Simulation summary

- Al2O3/Al0.25Ga0.75N(0001) with Ga_Al near the interface, 4.8 Å inside the a-Al2O3 layer, measured from interface 1 with the Ga-face (0001) of Al0.25Ga0.75N, site bonded to 4 O atoms: hybrid DFT (HSE06) (remark: one site in one model; this method missed its lab check) effective correlation energy U (charge -1) -0.80 eV
- bare MgO (100) substrate, surface O atom (bonded to 5 Mg, and to Si of the adsorbate; 0.1 Å above the adsorbate-free surface's top heavy atom) beside intact adsorbed SiH2(NEt2)2, surface coverage 0.57 nm⁻²: PBEsol ΔSCF on r2SCAN+rVV10 geometries (remark: its lab check passed, but had no case like this) core-level O 1s binding energy (from the vacuum level of the adsorbate-free surface, calibrated to one measured line) 535.25 eV, core-level O 1s binding-energy shift (relative to the substrate's own line) 1.21 eV
- anatase TiO2(001) hydroxylated to 4.7 terminal OH groups/nm², Si atom (bonded to 3 O and C, and to O of the surface) of intact adsorbed Si(nPr)(OMe)3, surface coverage 0.78 nm⁻²: r2SCAN on r2SCAN+rVV10 geometries (remark: the real surface's full reconstruction is left out) Bader charge of Si (ground state) 3.10 e, Bader charge of Si (with the core hole, counting its charge) 2.89 e, adsorbate's gain of Bader electrons with the core hole (which overstates the charge transfer) 0.31
- amorphous phase of In-Ga-Zn-O with 2:3:1 cation stoichiometry, Ga atom (bonded to 4 O; 3.42 Å from the defect) at an O vacancy (charge +2; the missing O was bonded to 1 In, 2 Ga and 1 Zn; nearest metals In at 2.0 Å, Ga at 2.0 Å, Zn at 2.2 Å, Ga at 2.4 Å and Ga at 3.4 Å): DFT (r2SCAN) (remark: such values missed their lab check; a learned potential made the glass; includes a lasting rearrangement of the glass) quadrupole coupling C_Q of ⁷¹Ga 28.8 MHz, field-gradient asymmetry η 0.58
- tetragonal NbAl3 [I4/mmm, #139], vacancy-mediated migration of titanium, substituting for Al, as a complex with a vacant Al site: RPBE on r2SCAN geometries (remark: the same calculation in r2SCAN missed its lab check; an upper bound) activation energy of diffusion at a fixed vacancy concentration 1.04 eV
- the reactant complex of the gas-phase ligand exchange VCl4 + Zn(C2H5)2 → V(C2H5)Cl3 + Zn(C2H5)Cl, doublet: PW6B95-D3(BJ)//ωB97X-D3(BJ) (remark: not checked against measurements) enthalpy at 298 K relative to the separated reactants -22.1 kJ/mol
- Ta3N5 in non-crystalline form, one N2 molecule, energetically preferred site in one glass model, centered 2.73 Å from the nearest atom of the unperturbed network, closest approach N–Ta at 2.56 Å: PBE0-D3(BJ) on r2SCAN+rVV10 geometries (remark: not checked against measurements; a learned potential made the glass; for the intact gas, which may also react with the glass) solution energy (from the free gas, negative if bound) -0.14 eV
- trigonal Ta2N [P-31m, #162], Cr solute, chemical-potential range limited by precipitation of the pure elements or by vacancies forming spontaneously, without other compounds as competing phases: RPBE on r2SCAN geometries (remark: not checked against measurements) equilibrium activation energy of diffusion as an interstitial, from its most stable site (Ta-rich) 5.65 eV, equilibrium activation energy of diffusion as an interstitial, from its most stable site (N-rich) 6.83 eV
- (101)-oriented alpha-cristobalite SiO2 with 4.9 Q3 Si-OH surface sites per nm², band of the Si-O stretch of OH bonded to Al and Si (one mode per cell) at the reacting site before the step Al-O-H* + HfCl4 → Al-O-HfCl3* + HCl (earlier: AlMe3 monomer binds at O-H and loses Me as CH4, then H2O replaces the grafted group's Me with OH, releasing CH4 (twice)), simulation cell of 1.6 nm²: DFT-PBEsol mean length of the stretching bonds 1.698 Å
- initially bare Rh(111), after adsorbing 8.0 I per nm², reaction I(g) → I(surface), 0.75 nm² cell: RPBE//r2SCAN+rVV10 (remark: r2SCAN+rVV10 missed its lab check; r2SCAN+rVV10's magnetism here may be an artefact) mean reaction energy (from zero up to this coverage) -1.72 eV
- zinc-blende GaAs, V_Ga-As_Ga pair, charge 0, spin 1/2, about C1 symmetry, nucleus: As with 3 Ga at 2.43 to 2.46 Å, with the most spin: hybrid DFT (HSE06) (remark: probably depends on the cell's size) net spin on the atom (in its Voronoi cell) 0.482 electrons, net s spin on the atom (in its PAW sphere) 0.021 electrons, net p spin on the atom (in its PAW sphere) 0.242 electrons, net d spin on the atom (in its PAW sphere) -0.001 electrons
- A-La2O3, N_O-Ge_La pair, charge +3, spin 1/2, on the O site with 4 La at a mean 2.39 Å, about C1 symmetry, nucleus: La with 7 O at 2.30 to 2.82 Å, 3.64 Å from the atom with the most spin: hybrid DFT (HSE06) net spin on the atom (in its Voronoi cell) 0.003 electrons, net p spin on the atom (in its PAW sphere) 0.001 electrons, net f spin on the atom (in its PAW sphere) 0.001 electrons
- clean C54-TiSi2(001), surface Si atom (bonded to Si and 4 Ti, and to Ti of the adsorbate; level with the adsorbate-free surface's top heavy atom; one of 2 alike) beside intact adsorbed TiI4, surface coverage 0.64 nm⁻²: RPBE ΔSCF on r2SCAN+rVV10 geometries (remark: its lab check passed, but had no case like this; the thin slab distorts; the surface is metastable, as it has a lower form; partly dissociated, with a bond stretched by over 18%) core-level Si 2p3/2 binding energy (from the Fermi level, calibrated to one measured line) 99.15 eV, core-level Si 2p3/2 binding-energy shift (relative to the substrate's own line) 0.07 eV
- rearranged form of amorphous HfO2 with F, recoil ejection of HfF from the surface, kick along the outward normal to the group HfF as a whole with ligands that it shared with its neighbours, which has 4 Hf-O, 2 Hf-F and 1 F-Hf bonds to the surface and whose Hf lies 3.49 Å below the highest atom, 1.19 nm² cell at 0 K, one trajectory after a recoil of 26.12 eV, the departing fragment being the kicked atoms with any ligands that hung on them, less any that have broken away: r2SCAN molecular dynamics (remark: a learned potential made the glass) kinetic energy of the departing fragment along the normal (at 10.21 fs) 23.97 eV, kinetic energy of the departing fragment along the normal (at 21.59 fs) 19.62 eV, kinetic energy of the departing fragment along the normal (at 33.96 fs) 15.49 eV, kinetic energy of the departing fragment along the normal (at 47.51 fs) 12.86 eV, kinetic energy of the departing fragment along the normal (at 60.82 fs) 11.39 eV, kinetic energy of the departing fragment along the normal (at 77.79 fs) 7.78 eV
- cubic GaP, O_P-Mg_Ga pair, charge -2, Cs symmetry, local vibrational mode: the highest of 4: RPBE at r2SCAN's lattice harmonic wavenumber (64-site cell, one k-point) 514 cm-1
- bare NiSi(010), in the setting Pnma, whose b is the shortest axis, surface Ni atom (bonded to 4 Si, and to Cl of the adsorbate; 0.2 Å above the adsorbate-free surface's top heavy atom) beside intact adsorbed GaCl3, coverage 0.89 per nm²: PBEsol ΔSCF on r2SCAN+rVV10 geometries (remark: its lab check passed, but had no case like this; the thin slab distorts; the surface is metastable, as it has a lower form; partly dissociated, with a bond stretched by over 18%; its calibration, in a metal, may not carry over; at best metastable, as a reacted form is lower) core-level Ni 2p3/2 binding energy (from the Fermi level, calibrated to one measured line) 852.87 eV
- gas-phase formation of Ga(CH3CH2O)(C2H5)2 and C2H6 from Ga(C2H5)3 and CH3CH2OH by protonolysis: transition-state theory with Eckart tunneling on ωB97M-V//ωB97X-D3(BJ) (remark: this method missed its lab check on rates) log10 of the rate constant in cm³ molecule⁻¹ s⁻¹ (100 °C, high-pressure limit) -19.1, log10 of the rate constant in cm³ molecule⁻¹ s⁻¹ (200 °C, high-pressure limit) -18.4, log10 of the rate constant in cm³ molecule⁻¹ s⁻¹ (300 °C, high-pressure limit) -17.8, log10 of the rate constant in cm³ molecule⁻¹ s⁻¹ (400 °C, high-pressure limit) -17.4
- hexagonal Ru [P6_3/mmc, #194], random substitution of ruthenium by tin, c = 6.2/100 per lattice site: r2SCAN on PBEsol geometries rough share of the projected density of states at the Fermi level (on Ru) 98 %, rough share of the projected density of states at the Fermi level (on Sn) 2 %
- intermediate in the aqueous cleavage of the Si-N bond of SiCl(OH)2-NHSiH3 (a cluster model of nitride with leftover Cl) by H3PO4 with H3O⁺, 3 further explicit waters, etchant at 1 mol/L, its parts already together, associative path; at this point: adduct: B3LYP-D4/C-PCM Si-N distance (bond to the leaving group) 1.912 Å
- HfZrO4 [Pc, #7], Si_Hf-N_O pair, polar orthorhombic phase, Hf and Zr in alternate (001) planes, charge +2, spin 1/2, on the O site with 2 Hf and 2 Zr at a mean 2.19 Å, about C1 symmetry, nucleus: Zr with 6 O at 2.00 to 2.17 Å and 1 N at 2.39 Å, 2.39 Å from the atom with the most spin: PBEsol on HSE06 geometries (remark: the isotropic part is numerically unsure by about 3 MHz; the isotropic part lacks core polarization) isotropic ⁹¹Zr hyperfine coupling a 4.93 MHz
- hydroxylated monoclinic ZrO2 (001) facet with 7.5 μ-OH groups per nm², C atom (in C9H24N3Zr; bonded to 3 H and N; one of 3 alike) of the adsorbed product of the step O-H* + Zr(NEtMe)4 → O-Zr(NEtMe)3* + HNEtMe, surface coverage 0.93 nm⁻²: r2SCAN ΔSCF on r2SCAN+rVV10 geometries (remark: its lab check passed, but had no case like this; the product may have lower forms) core-level C 1s binding energy (from the vacuum level of the adsorbate-free surface, calibrated to one measured line) 290.16 eV
- rearranged form of fluorinated α-Al2O3(1-102), with terminal F and bridging F, after adsorbing 3.3 HF per nm², cell area 1.22 nm²: r2SCAN+rVV10 (remark: a rebuilt layer, which a real surface needn't reach) highest occupied level of the slab's upper half (relative to vacuum) -9.13 eV, lowest unoccupied level of the slab's upper half (relative to vacuum) -2.54 eV
- H adsorbed on clean Au(100), coverage 0.7 nm⁻², reaction H(g) → H(surface), cell area 1.34 nm²: RPBE//r2SCAN+rVV10 (remark: r2SCAN+rVV10 missed its lab check) mean reaction energy (from zero up to this coverage) -2.02 eV
- tetragonal TaAs [I4_1md, #109], isolated 1.17 nm thick (001) slab, non-symmetric slab, 8 layers of atoms, tantalum-terminated upper face decorated with ordered fluorine adatoms (8.4 nm⁻²), at 300 K, current parallel to the less resistive <100> axis in the film plane: PBEsol on rescaled r2SCAN geometries (remark: not checked against measurements) ballistic conductance per width (Fermi level shifted by -0.2 eV) 6.66 G₀/nm, ballistic conductance per width (Fermi level shifted by -0.1 eV) 6.94 G₀/nm, ballistic conductance per width (Fermi level shifted by +0.1 eV) 5.06 G₀/nm, ballistic conductance per width (Fermi level shifted by +0.2 eV) 4.29 G₀/nm
- Sb-substituted 2H-WS2 (P63/mmc, 2.08% of S replaced, N_Sb = 7.7×10²⁰ cm⁻³), layered bulk, neutral dopants in a periodic supercell, undoped r2SCAN+rVV10 lattice parameters, without SOC: r2SCAN on r2SCAN+rVV10 geometries (remark: the same calculation in HSE06 missed its lab check) calculated change in the band gap on doping (between the host-like band edges) -0.067 eV
- cubic InAl3As4 [P-43m, #215], point defect Be_In, chemically ordered alloy: r2SCAN with HSE06 band edges + a hydrogenic model with r2SCAN's band mass (remark: this method missed its lab check) transition level above valence band (0/-1) 0.09 eV, transition level below conduction band (0/-1) 2.06 eV
- rock-salt-structured SrO with Sr-site Ba substitution (2 in 16 f.u.), one quasi-random cell, stress-free, space group Fmmm, pseudocubic axes a ≤ b ≤ c, single domain at 0 K and fixed strain: DFT-PBEsol (remark: the same calculation in r2SCAN+rVV10 missed its lab check) mean static permittivity 24.0, static permittivity along a 23.8, static permittivity along b 23.8, static permittivity along c 24.3
- cubic In2O3, Zn_In-N_O pair, charge +1, spin 1/2, on the In site with 6 O at a mean 2.19 Å, about C1 symmetry, nucleus: In with 5 O at 2.09 to 2.19 Å, 3.44 Å from the atom with the most spin: r2SCAN on HSE06 geometries quadrupole coupling eQVzz/h of ¹¹⁵In 284 MHz, net spin on the atom (in its Voronoi cell) 0.001 electrons
- amorphous In-Ga oxide (In:Ga = 1:1), Ga atom (with a share of the trapped electrons; neighbours O at 1.88, 1.95 and 1.99 Å; nearest metal Ga at 2.55 Å; 1.69 Å from the defect) at an O vacancy (charge 0; the missing O was bonded to 1 In and 2 Ga; nearest metals Ga at 1.5 Å, Ga at 1.7 Å, In at 2.3 Å, In at 3.5 Å and In at 3.6 Å): LAK on r2SCAN geometries (remark: such values missed their lab check; a learned potential made the glass) quadrupole coupling C_Q of ⁷¹Ga -20.8 MHz, field-gradient asymmetry η 0.23
- RhCl(CO)2* dissociating into RhCl(CO)* and CO* on Si-terminated RhSi (MnP type) (011) (indexed with b < a < c) precovered with 12.6 Si per square nanometre, A = 1.58 nm²: rev-vdW-DF2 (remark: this method missed its lab check on clean surfaces' barriers; the surface itself rearranges; an adsorbed state may be short-lived; it may split as it lands; the search may have missed a lower arrangement of the layer; only an estimate, as no saddle converged) activation barrier from the adsorbed reactant 1.10 eV
- hexagonal TaN [P-62m, #189], point defect Na_Ta, most favorable crystallographically distinct site: optB86b-vdW on r2SCAN geometries (remark: not checked against measurements; may not be converged with the cell's size) solution energy (against bulk Na and bulk Ta) 2.01 eV
- Fe substitutional at the Hf site of freestanding single-layer 1T-HfSe2: r2SCAN+rVV10 (remark: depends on the cell's size; a lower bound, as the guest's own compounds aren't counted; not checked against measurements) formation energy when neutral (Hf-rich, with Fe from bcc Fe) 4.57 eV, formation energy when neutral (Se-rich, with Fe from bcc Fe) 0.16 eV